Computed values

Al6Ga2Co in Immm was studied in r2SCAN, where its stiffness matrix element C11 equals 175 GPa, its stiffness matrix element C12 equals 67.8 GPa, its stiffness matrix element C13 equals 29.3 GPa, its stiffness matrix element C22 equals 135 GPa, its stiffness matrix element C23 equals 64.9 GPa and its stiffness matrix element C33 equals 172 GPa.
Co3Fe in P4/nmm was studied in r2SCAN, where its N(E_F) equals 0.70 per eV per atom.
Nb3Ta2Hf in P4/mmm was studied in r2SCAN, where its N(E_F) equals 1.60 per eV per atom.
SnPb5S6 in C2/m was studied in r2SCAN, where its r2SCAN gap without SOC equals 0.34 eV.
SnPt8La3 in R3m was studied in r2SCAN, where its E_f equals -1.00 eV atom⁻¹.
Within r2SCAN, PtPd6Mg in Fm-3m is found to have a bulk modulus B_0 of 179 GPa.
Pt2Sc2Ge3 in Cmcm was studied in r2SCAN, where its intraband plasma frequency equals 2.27 eV, its square root of the mean-square Fermi velocity equals 3.24 ×10⁵ m/s, its bulk resistivity × electron mean free path equals 34.5 ×10⁻¹⁶ Ω m², its minimum plasma frequency equals 1.67 eV, its max. plasma freq. equals 2.83 eV and its resistivity–mean free path product along the best axis equals 23.6 ×10⁻¹⁶ Ω m².
Within r2SCAN, RuTi2 in I4/mmm is found to have an avg. Bader charge (Ti) of 0.89 e and an avg. Bader charge (Ru) of -1.74 e.
Within r2SCAN, CaBi6O20P4 in P-1 is found to have a B/G ratio of 1.71, a speed of sound (longitudinal) of 4.24 km s⁻¹, a shear wave velocity of 2.43 km s⁻¹, a Debye sound velocity v_D of 2.70 km s⁻¹, a T_D of 337 K and a minimal lattice thermal conductivity (k_min) of 0.89 W/(m·K).
Within r2SCAN+U+rVV10, MnAgRbBr6 in P312 is found to have a mean atomic volume of 33.7 Å3/atom.
Within r2SCAN+U, infinite-layer CuCaO2 is found to have a Cu 3d electron count per atom (filled states) of 9.2, an occupied Cu 3d band centre relative to the VBM of -4.10 eV, an O 2p electron count per atom (filled states) of 5.3 and an occupied O 2p band centre relative to the VBM of -2.64 eV.
Within r2SCAN, NbPd6Cu in P4/mmm is found to have a maximum ρλ over the transport axes of 14.5 ×10⁻¹⁶ Ω m².